rock-salt SrO (Fm-3m) by revPBE+D3 => highest phonon at Γ with LO-TO splitting 461 cm⁻¹, LO phonon at Γ 461 cm⁻¹ [experimental value: zone-centre LO phonon = 482.7 cm⁻¹ (rock salt, 300 K, inelastic neutron scattering)]
AlTa4C3 MAX phase by optB86b-vdW (remark: the same as without the splitting, since it is a metal in optB86b-vdW) => highest phonon at Γ with LO-TO splitting 680 cm⁻¹
xenotime YPO4 (I41/amd) by RPBE => highest phonon at Γ with LO-TO splitting 1115 cm⁻¹
chalcopyrite ZnGeP2 (I-42d) by r2SCAN+D4 => highest phonon at Γ with LO-TO splitting 407 cm⁻¹
TlCl (Pm-3m) by r2SCAN+D4 => highest phonon at Γ with LO-TO splitting 163 cm⁻¹, LO phonon at Γ 163 cm⁻¹ [experimental value: zone-centre LO phonon = 158 cm⁻¹ (infrared reflectivity oscillator fit)]
zinc-blende BP (F-43m) by PBE0 => highest phonon at Γ with LO-TO splitting 851 cm⁻¹, LO phonon at Γ 851 cm⁻¹ [experimental value: zone-centre LO phonon = 25 THz, or 834 cm⁻¹]
cubic BAs by revPBE => highest phonon at Γ with LO-TO splitting 674 cm⁻¹, LO phonon at Γ 674 cm⁻¹ [experimental value: zone-centre LO phonon = 714 cm⁻¹ (zinc blende, Raman scattering)]
cubic ZrBaO3 (Pm-3m) by B3LYP => highest phonon at Γ with LO-TO splitting 676 cm⁻¹